Calculated properties

## electron-impact ionization of the gaseous pyridine adduct of NbF₅ yielding the pyridine cation, neutral NbF₅ and 2 electrons, py: pyridine
B2GP-PLYP-D3(BJ)//ωB97X-D3(BJ) results
remark: not checked against measurements
Eth (thermochemical, 0 K): 10.52 eV

## the gas-phase ion-pair formation e⁻ + Cr(CO)5(CNMe) → Cr(CO)5⁺ + CNMe⁻ (as loosely held pieces) + e⁻, CNMe: methyl isocyanide
B2GP-PLYP-D3(BJ)//ωB97X-D3(BJ) results
remark: not checked against measurements; the double hybrid and the other functionals disagree; a ground state's spin is unsure
Eth (thermochemical, 0 K): 11.32 eV

## the gas-phase dissociative ionization e⁻ + NbF5(NMe3) → NbF4(NMe3)⁺ + F + 2 e⁻
ωB97M-V//ωB97X-D3(BJ) results
remark: not checked against measurements
Eth (thermochemical, 0 K): 12.23 eV

## gas-phase dissociative electron attachment e⁻ + ScCp2H → ScCpH⁻ + Cp
B2GP-PLYP-D3(BJ)//ωB97X-D3(BJ) results
remark: not checked against measurements; a ground state's spin is unsure
Eth (thermochemical, 0 K): 4.33 eV

## the gas-phase dissociative electron attachment e⁻ + Co(CO)2(NO)(NMe3) → Co(CO)2(NO)⁻ + NMe3
ωB97M-V//ωB97X-D3(BJ) results
remark: not checked against measurements; spin-contaminated
Eth (thermochemical, 0 K): -0.46 eV

## gas-phase dissociative ionization e⁻ + MnCp(C2H4)(CO)2 → MnCp(CO)2⁺ + C2H4 + 2 e⁻
PBE0-D3(BJ)//ωB97X-D3(BJ) results
remark: not checked against measurements; the double hybrid and the other functionals disagree; a ground state's spin is unsure
Eth (thermochemical, 0 K): 7.90 eV

## ion-pair process e⁻ + TaCl₄(NiPr₂)(g) → TaCl₄⁻(g) + NiPr₂⁺(g, rearranged) + e⁻
ωB97M-V//ωB97X-D3(BJ) results
remark: not checked against measurements; a ground state's spin is unsure
Eth (thermochemical, 0 K): 5.87 eV

## the gas-phase dissociative ionization e⁻ + Ti(NMe2)3(OSiH3) → Ti(NMe2)2(OSiH3) + NMe2⁺ (rearranged) + 2 e⁻
B2GP-PLYP-D3(BJ)//ωB97X-D3(BJ) results
remark: not checked against measurements
Eth (thermochemical, 0 K): 9.30 eV

## gas-phase dissociative ionization e⁻ + Hf(NH2)(NMe2) → Hf(NH2) + NMe2⁺ (rearranged) + 2 e⁻
ωB97M-V//ωB97X-D3(BJ) results
remark: not checked against measurements
Eth (thermochemical, 0 K): 9.63 eV

## the gas-phase ion-pair formation e⁻ + CoEt(CO)4 → Co(CO)4⁻ + C2H5⁺ + e⁻
ωB97M-V//ωB97X-D3(BJ) results
remark: not checked against measurements; the double hybrid and the other functionals disagree
Eth (thermochemical, 0 K): 7.18 eV

## gas-phase dissociative electron capture by [WOCl₄(py)] producing O⁻ and neutral [WCl₄(py)], py: pyridine
B2GP-PLYP-D3(BJ)//ωB97X-D3(BJ) results
remark: not checked against measurements
Eth (thermochemical, 0 K): 4.77 eV

## gas-phase ion-pair formation e⁻ + SeCl(NHtBu) → Se(NHtBu)⁺ + Cl⁻ + e⁻
CCSD(T)//ωB97X-D3(BJ) results
remark: not checked against measurements
Eth (thermochemical, 0 K): 6.64 eV

## gas-phase dissociative electron attachment e⁻ + VHEt3 → VHEt2⁻ (rearranged) + C2H5
PBE0-D3(BJ)//ωB97X-D3(BJ) results
remark: not checked against measurements
Eth (thermochemical, 0 K): 0.85 eV

## the gas-phase ion-pair formation e⁻ + MnCp(CO)(PH3) → MnCp(CO)⁻ + PH3⁺ + e⁻
ωB97M-V//ωB97X-D3(BJ) results
remark: not checked against measurements; a ground state's spin is unsure; spin-contaminated
Eth (thermochemical, 0 K): 9.93 eV

## gas-phase ion-pair formation e⁻ + AlMe2(OCH2CF3) → AlMe(OCH2CF3)⁺ (rearranged) + CH3⁻ + e⁻
CCSD(T)//ωB97X-D3(BJ) results
remark: not checked against measurements
Eth (thermochemical, 0 K): 9.60 eV

## gas-phase dissociative ionization e⁻ + InMe2(iPr-amd) → InMe(iPr-amd) + CH3⁺ + 2 e⁻, iPr-amd: N,N'-diisopropylacetamidinato
r2SCAN-D4//ωB97X-D3(BJ) results
remark: not checked against measurements
Eth (thermochemical, 0 K): 12.66 eV

## gas-phase ion-pair formation e⁻ + Te(NMe2) → Te⁻ + NMe2⁺ (rearranged) + e⁻
CCSD(T)//ωB97X-D3(BJ) results
remark: not checked against measurements
Eth (thermochemical, 0 K): 5.72 eV

## gas-phase dissociative electron attachment e⁻ + ScCl2(OtBu) → ScCl(OtBu)⁻ + Cl
r2SCAN-D4//ωB97X-D3(BJ) results
remark: not checked against measurements
Eth (thermochemical, 0 K): 4.36 eV

## the gas-phase dissociative ionization e⁻ + Pt(NH2)(acac) → Pt(NH2)⁺ + acac + 2 e⁻, acac: acetylacetonato
ωB97M-V//ωB97X-D3(BJ) results
remark: not checked against measurements
Eth (thermochemical, 0 K): 11.77 eV

## gas-phase dissociative electron attachment e⁻ + CrO2(NMe2)2 → CrO(NMe2)2⁻ + O
B2GP-PLYP-D3(BJ)//ωB97X-D3(BJ) results
remark: not checked against measurements; the double hybrid and the other functionals disagree
Eth (thermochemical, 0 K): 5.84 eV

## the gas-phase dissociative electron attachment e⁻ + SnCl2(NEtMe) → SnCl(NEtMe) + Cl⁻
CCSD(T)//ωB97X-D3(BJ) results
remark: not checked against measurements
Eth (thermochemical, 0 K): -1.42 eV

## gas-phase dissociative ionization e⁻ + SbH(tBu)2 → SbH(tBu)⁺ (rearranged) + tBu + 2 e⁻
ωB97M-V//ωB97X-D3(BJ) results
remark: not checked against measurements
Eth (thermochemical, 0 K): 9.55 eV

## gas-phase dissociative ionization e⁻ + NbO(OH)(OiPr)2 → NbO(OiPr)2⁺ + OH + 2 e⁻
r2SCAN-D4//ωB97X-D3(BJ) results
remark: not checked against measurements
Eth (thermochemical, 0 K): 11.81 eV

## gas-phase ion-pair formation e⁻ + As(NMe2) → As⁻ + NMe2⁺ (rearranged) + e⁻
CCSD(T)//ωB97X-D3(BJ) results
remark: not checked against measurements; a ground state's spin is unsure
Eth (thermochemical, 0 K): 7.12 eV

## dissociative electron ionisation of isolated Mn(CF₃)(CO)₅ (products: Mn(CF₃)(CO)₄, CO⁺, 2 e⁻)
PBE0-D3(BJ)//ωB97X-D3(BJ) results
remark: not checked against measurements
Eth (thermochemical, 0 K): 15.55 eV

## gas-phase dissociative electron attachment e⁻ + La(NH2)(OEt)2 → La(NH2)(OEt) + OEt⁻
PBE0-D3(BJ)//ωB97X-D3(BJ) results
remark: not checked against measurements
Eth (thermochemical, 0 K): 2.98 eV

## gas-phase ion-pair formation e⁻ + Ge(OMe)4 → Ge(OMe)3⁻ + OCH3⁺ (rearranged) + e⁻
CCSD(T)//ωB97X-D3(BJ) results
remark: not checked against measurements
Eth (thermochemical, 0 K): 8.64 eV

## gas-phase dissociative ionization e⁻ + Mo(CO)5(NMe3) → Mo(CO)5⁺ + NMe3 + 2 e⁻
B2GP-PLYP-D3(BJ)//ωB97X-D3(BJ) results
remark: not checked against measurements
Eth (thermochemical, 0 K): 9.93 eV

## the gas-phase dissociative ionization e⁻ + Co(CO)(NO)(NCMe) → Co(CO)(NO)⁺ + MeCN + 2 e⁻, NCMe: acetonitrile
CCSD(T)//ωB97X-D3(BJ) results
remark: not checked against measurements; some of this molecule's thresholds have a large triples correction
Eth (thermochemical, 0 K): 8.87 eV

## gas-phase dissociative electron attachment e⁻ + LaCl3(PMe3) → LaCl2(PMe3) + Cl⁻
B2GP-PLYP-D3(BJ)//ωB97X-D3(BJ) results
remark: not checked against measurements
Eth (thermochemical, 0 K): 2.17 eV

## the gas-phase dissociative ionization e⁻ + WHEt5 → WHEt4 + C2H5⁺ + 2 e⁻
ωB97M-V//ωB97X-D3(BJ) results
remark: not checked against measurements
Eth (thermochemical, 0 K): 9.49 eV

## gas-phase dissociative electron attachment e⁻ + AsH(OiPr)2 → AsH(OiPr) + OiPr⁻
ωB97M-V//ωB97X-D3(BJ) results
remark: not checked against measurements
Eth (thermochemical, 0 K): 1.41 eV